RuO3 (space group Ama2); r2SCAN+rVV10; net magnetic moment μ: 0.00 Bohr magnetons per atom
Fe1 Ge1 S2 (space group Pbcm); r2SCAN+rVV10; density ρ: 4.39 g/cc; energy relative to competing phases: 301 meV/atom; cohesion energy: 3.92 eV/atom; electronic density of states at the Fermi level N(EF): 0.52 per eV per atom